| crystal | space group | theory | electron mean free path at 300 K [nm] |
|---|---|---|---|
| Th3Ti2N6 | I4/mmm | phonons alone in PBEsol, at 300 K | 3.4 |
| CaNiH3 | Pm-3m | phonons alone in PBEsol, at 300 K | 55.5 |
| Ca3Co4Si4 | I-43m | phonons alone in PBEsol, at 300 K | 3.7 |
| W2SiP | P-6m2 | phonons alone in PBEsol, at 300 K | 7.9 |
| Heusler Ru2TiAl | Fm-3m | phonons alone in PBEsol, at 300 K | 4.2 |
| VGaAl2 | I4/mmm | phonons alone in PBEsol, at 300 K | 32.0 |
| LiCaAuSn | F-43m | phonons alone in PBEsol, at 300 K | 22.2 |
| YbZn2 | Imma | phonons alone in PBEsol, at 300 K | 6.0 |
| Li4PdH4 | I4/mmm | phonons alone in PBEsol, at 300 K | 28.8 |
| Th2IrN2 | I4/mmm | phonons alone in PBEsol, at 300 K | 13.9 |
| ε-ZrH2 | I4/mmm | phonons alone in PBEsol, at 300 K | 15.7 |
| NaPtH3 | Pm-3m | phonons alone in PBEsol, at 300 K | 96.4 |
| TiSiAs | P4/nmm | phonons alone in PBEsol, at 300 K | 8.4 |
| RhIrGa2 | Fm-3m | phonons alone in PBEsol, at 300 K | 13.9 |
| YSn2 | Cmcm | phonons alone in PBEsol, at 300 K | 8.5 |
| Pd4AgInSi | P4/mmm | phonons alone in PBEsol, at 300 K | 25.6 |
| La2YBi3Te2 | I4/mmm | phonons alone in PBEsol, at 300 K | 15.2 |
| ordered W0.25Mo0.75C | P-6m2 | phonons alone in PBEsol, at 300 K | 23.1 |
| NiTe | R3m | phonons alone in PBEsol, at 300 K | 7.2 |
| La2ThIn | P4/mmm | phonons alone in r²SCAN, at 300 K | 1.4 |
| ZrPd2 | I4/mmm | phonons alone in r²SCAN, at 300 K | 9.8 |
| Ti4ZnInC2 | P-6m2 | phonons alone in PBEsol, at 300 K | 6.8 |
| Zr3Sn | Pm-3m | phonons alone in r²SCAN, at 300 K | 2.6 |
| B2 LiMg | Pm-3m | phonons alone in PBEsol, at 300 K | 15.3 |